## Ni5Cu(1 0 1) [P4/mmm], 7.2 Å film
LDA results
net moment: 0.5 μB/atom

## Nb3VAs4Te4 [C2]
HSE06 results
net moment: 0.2 μB/atom

## MgSc2Co [P4/mmm], (110) surface, 4.4 Å film
WC results
net moment: 0.0 μB/atom

## Fr2MoOCl5(1 0 0) [I4mm], 7.3 Å film
HSEsol results
net moment: 0.1 μB/atom

## In2Ga2ZnCuO8 [Pm]
HSE12 results
net moment: 0.1 μB/atom

## GdInO3 [Pnma], (100) surface, 8.8 Å film
r2SCAN results
net moment: 1.4 μB/atom

## MnNi2Ga3(1 1 0) [P4/mmm], 7.7 Å film
PBEsol results
net moment: 0.5 μB/atom

## Sn2MnTe4(1 0 0) [C2/m], 20.3 Å film
r2SCAN results
net moment: 0.6 μB/atom